Calculated properties

At the MS-PBEl level, Bi1 O1 Sb1 Sr4 (space group Cmcm) (remark: doubtful: it includes the strain energy of another functional's geometry) shows an energy of mixing from Sr4Bi2O and Sr4Sb2O in the I4/mmm structure of 0.665 meV/atom. According to M06-SX, Bi1 O2 Sb3 Sr8 (space group Amm2) (remark: doubtful: it includes the strain energy of another functional's geometry) has an energy of mixing from Sr4Bi2O and Sr4Sb2O in the I4/mmm structure of 0.914 meV/atom.